Calculated properties

| Compound | Method | Remark | Log10 of the forward rate constant in s⁻¹ (200 °C) | Log10 of the forward rate constant in s⁻¹ (300 °C) | Log10 of the forward rate constant in s⁻¹ (400 °C) | Log10 of the backward rate constant in s⁻¹ (300 °C, per site at unit coverages) |
|---|---|---|---|---|---|---|
| the reaction CHCCHCH(O)CC* → CHCCHCHO* + C2* on Rh(100) | harmonic transition-state theory on r2SCAN+rVV10//rev-vdW-DF2 | the same calculation in rev-vdW-DF2 missed its lab check on barriers; the saddle has no imaginary mode on a rigid slab | 3.5 | 5.3 | 6.6 | 3.7 |
| H-transfer step from adsorbed CH2CH(O)CCH to the Ir(100) surface, CH2CH(O)CCH* → CHCCH(CH)O* + H* | harmonic transition-state theory on RPBE//rev-vdW-DF2 | - | 9.2 | 9.9 | 10.4 | 7.5 |